Crystal	System	Functional	Remark	Result
free-standing TiO2(101) thin film (rutile, P42/mnm, 6 cation layers)	each face: 1 O sites substituted by 2 Cl per site, 2×1 cell, 50 Å²	r²SCAN+rVV10	not checked against measurements	polar displacement of the cations relative to the anions in the film's middle (in-plane magnitude) 0.030 Å; polar displacement of the cations relative to the anions in the film's middle (out-of-plane magnitude) 0.000 Å
freestanding (001)-oriented Hf0.5Zr0.5O2 thin film 4 cation layers thick, cut from the ferroelectric orthorhombic Pca2_1 phase	polar c axis, alternating Hf/Zr planes, (1×2) surface cell, 1 O²⁻ added to the positive face and as many removed from the negative face per 53 Å²	r²SCAN+rVV10	not checked against measurements; it may have no barrier to the lower form; only metastable	polar displacement of the cations relative to the anions in the film's middle (in-plane magnitude) 0.023 Å